Calculated properties

Crystal  Symmetry  System  Functional  Result  experiment
MgIr2In  Fm-3m  -  LDA  average DOS within approximately ±0.2 eV of the Fermi level 0.285 states/eV per atom; mean Fermi velocity ⟨v<sub>F</sub>⟩ 8.942 10⁵ m/s; direction-averaged ω<sub>p</sub> 6.422 eV; (ρλ)_avg over directions 11.33 10⁻¹⁶ Ω m²  -
Ta<sub>2</sub>W<sub>4</sub>Ti  #166  -  optB86b-vdW  average DOS within approximately ±0.2 eV of the Fermi level 0.973 states/eV per atom  -
SrCaAuAl  #38  constrained to the SrCaAuZn lattice  HSE12  average DOS within approximately ±0.2 eV of the Fermi level 0.630 states/eV per atom; mean Fermi velocity ⟨v<sub>F</sub>⟩ 5.374 10⁵ m/s  -
Cu5Al  F-43m  -  WC  average DOS within approximately ±0.2 eV of the Fermi level 0.435 states/eV per atom  -
ZrIr<sub>2</sub>Ga  #123  -  LDA  average DOS within approximately ±0.2 eV of the Fermi level 0.340 states/eV per atom  -
Pd<sub>5</sub>In  #189  -  PBEsol  average DOS within approximately ±0.2 eV of the Fermi level 0.814 states/eV per atom; Hill shear modulus 54.19 GPa; E<sub>Hill</sub> 147.9 GPa; C<sub>11</sub> 266.4 GPa; C<sub>12</sub> 155.1 GPa; C<sub>13</sub> 129.9 GPa  -
Sr<sub>2</sub>In<sub>3</sub>Sn  #8  -  PBEsol  average DOS within approximately ±0.2 eV of the Fermi level 0.430 states/eV per atom; Hill shear modulus 19.46 GPa; E<sub>Hill</sub> 50.17 GPa; direction-averaged ω<sub>p</sub> 3.308 eV; (ρλ)_avg over directions 24.84 10⁻¹⁶ Ω m²; Poisson's ratio (Hill) 0.289  -
A15 Cr<sub>3</sub>Si  -  -1% equibiaxial strain in (111)  OFR2  average DOS within approximately ±0.2 eV of the Fermi level 0.662 states/eV per atom; E<sub>strain</sub> 3.752 meV/atom; average in-plane normal stress (+ tensile, − compressive) -5.543 GPa  -
YRu<sub>2</sub>P<sub>2</sub>  #139  -  r2SCAN-L  average DOS within approximately ±0.2 eV of the Fermi level 0.383 states/eV per atom  -
BaRuAs  #129  -1% equibiaxial strain in (001)  SCAN  average DOS within approximately ±0.2 eV of the Fermi level 0.622 states/eV per atom  -
ZrPtPdAu  Pmmm  -  LDA  average DOS within approximately ±0.2 eV of the Fermi level 1.184 states/eV per atom; mean Fermi velocity ⟨v<sub>F</sub>⟩ 2.175 10⁵ m/s  -
Pd<sub>5</sub>Ge  #12  -  BEEF-vdW  average DOS within approximately ±0.2 eV of the Fermi level 0.631 states/eV per atom  -
Mg<sub>2</sub>PdIn  #123  -  HSE06  average DOS within approximately ±0.2 eV of the Fermi level 0.267 states/eV per atom; mean Fermi velocity ⟨v<sub>F</sub>⟩ 12.34 10⁵ m/s  -
NbW<sub>3</sub>  #71  at p = 2 GPa  r2SCAN  average DOS within approximately ±0.2 eV of the Fermi level 0.372 states/eV per atom; mean Fermi velocity ⟨v<sub>F</sub>⟩ 8.065 10⁵ m/s  -
Nb<sub>3</sub>Co<sub>2</sub>Mg<sub>3</sub>  #189  -  r2SCAN  average DOS within approximately ±0.2 eV of the Fermi level 0.674 states/eV per atom  -
Pt<sub>3</sub>TeS<sub>5</sub>  #8  uniaxial [010] strain of -3%  rVV10  average DOS within approximately ±0.2 eV of the Fermi level 0.095 states/eV per atom; E<sub>strain</sub> 7.438 meV/atom; uniaxial stress σ (positive in tension) -3.753 GPa  -
Ta  #223  -  PBEsol  average DOS within approximately ±0.2 eV of the Fermi level 1.039 states/eV per atom; Hill shear modulus 58.97 GPa; E<sub>Hill</sub> 161.5 GPa; C<sub>11</sub> 297.9 GPa; C<sub>12</sub> 160.8 GPa; C<sub>44</sub> 53.33 GPa  Ta (bcc, Im-3m): shear modulus = 69.2 GPa (polycrystal, 298 K); Ta (body-centered cubic, Im-3m): Young's modulus = 186 GPa (298 K)
MgMoAu<sub>2</sub>  #123  -  PBEsol  average DOS within approximately ±0.2 eV of the Fermi level 0.503 states/eV per atom; mean Fermi velocity ⟨v<sub>F</sub>⟩ 5.584 10⁵ m/s; Hill shear modulus 49.50 GPa; E<sub>Hill</sub> 133.9 GPa; C<sub>11</sub> 202.6 GPa; C<sub>12</sub> 97.60 GPa  -
Ti<sub>3</sub>TaIr<sub>2</sub>  #65  -  PBEsol  average DOS within approximately ±0.2 eV of the Fermi level 0.571 states/eV per atom; Hill shear modulus 93.82 GPa; E<sub>Hill</sub> 246.0 GPa; direction-averaged ω<sub>p</sub> 4.230 eV; (ρλ)_avg over directions 13.00 10⁻¹⁶ Ω m²; Poisson's ratio (Hill) 0.311  -
MnP-type NiSi  #62  +1.5% equibiaxial strain in (001)  HSE06  average DOS within approximately ±0.2 eV of the Fermi level 0.189 states/eV per atom; E<sub>strain</sub> 5.559 meV/atom; average in-plane normal stress (+ tensile, − compressive) 4.896 GPa  -
CuSn2  Pnnm  -  AM05  average DOS within approximately ±0.2 eV of the Fermi level 0.377 states/eV per atom  -
AgSbSn<sub>2</sub>  #123  -  PBEsol  average DOS within approximately ±0.2 eV of the Fermi level 0.530 states/eV per atom; mean Fermi velocity ⟨v<sub>F</sub>⟩ 9.285 10⁵ m/s  -
NbTa2Mo  F-43m  on the lattice of NbW2Mo  SCAN+rVV10  average DOS within approximately ±0.2 eV of the Fermi level 0.949 states/eV per atom  -
Ba<sub>2</sub>LaS<sub>3</sub>  #164  -  r2SCAN+SOC  average DOS within approximately ±0.2 eV of the Fermi level 0.332 states/eV per atom  -